Computed values

clean m-HfO2(-111), surface Hf atom (bonded to 6 O, and to S of the adsorbate; 1.1 Å below the adsorbate-free surface's top heavy atom) beside intact adsorbed H2S, adsorption density 0.76 nm⁻² by HSE06 ΔSCF on r²SCAN+rVV10 geometries (remark: its lab check passed, but had no case like this; at best metastable, as a reacted form is lower; less sure for a transition metal in a compound) -> Hf 4f7/2 chemical shift referenced to the substrate's own Hf 4f7/2 line 0.25 eV